DFT results

Q: What does DFT-PBEsol give for PtCd2Zn in P4/mmm?
A: The lowest optical phonon at the zone centre (negative if imaginary) is 95.65 cm⁻¹.

Q: What does DFT-PBEsol give for C15 Au2Pb?
A: The lowest optical phonon at the zone centre (negative if imaginary) is -26.40 cm⁻¹.